DFT results

Crystal, Space group, System, Method, Density of states within about 0.2 eV of the Fermi energy [states/eV per atom]
TaMoN, P4/nmm, "(100) slab, 4.6 Å film", LDA, 0.697
NbWN2Cl2, Cm, "two-dimensional crystal, 2 layers", PBE+D3(BJ), 0.302